Calculated properties

α-quartz SiO2(0001) with 9.7 geminal silanols per nm², after 6.3 exchanges per nm² of OH for Cl, one impact of a neutral 50 eV Ar atom, incident along the normal, aimed at a point 0.1 Å from the highest Si atom, on a line that passes 1.97 Å from Cl 2.7 Å above the top and 1.32 Å from H 1.7 Å above the top, slab at 0 K / r²SCAN molecular dynamics (remark: the total energy wasn't well conserved; one trajectory, not a mean) / maximum recoil energy of any Si target atom 8.26 eV / maximum recoil energy of any O target atom 6.20 eV / maximum recoil energy of any Cl target atom 22.07 eV / maximum recoil energy of any H target atom 0.63 eV